Within rev-vdW-DF2, the (010) surface of CaPtSi [Pnma] (6.5 Å film) is found to have an electron work function of 3.52 eV. The (100) surface of Zr₄RhGa [I422] (16.6-Å-thick slab) was studied in OFR2, where its electron work function equals 3.32 eV.